Computed values

We ran r²SCAN on the (10-11) surface plane of YCu2 (P6/mmm, #191) (remark: on (10−11), C next to Y, H to Cu and Y) and found that its kinetic barrier to dissociative adsorption of CH4 gas with the r2SCAN meta-GGA is 0.96 eV, its kinetic barrier to dissociation of surface-bound CH4 with the r2SCAN meta-GGA is 1.12 eV and its DFT-r2SCAN transition-state energy for bond cleavage in CH4 is 0.96 eV.